CaTaRh2 in P4/mmm, (001) surface plane, outermost layer half a layer of Ca, subsurface Rh / r2SCAN / work function: 2.1 eV
Y3Ag2Au in P4/mmm, (103) surface, ending in Y3Ag2Au over Y3Ag2Au / r2SCAN / work function: 3.3 eV